Simulation summary

crystal & symmetry & functional & shear modulus [GPa] & Young's modulus [GPa] \\
\hline
ordered Hg$_{0.2}$Cd$_{0.8}$Te & R3m & r²SCAN+rVV10 & 14 & 37 \\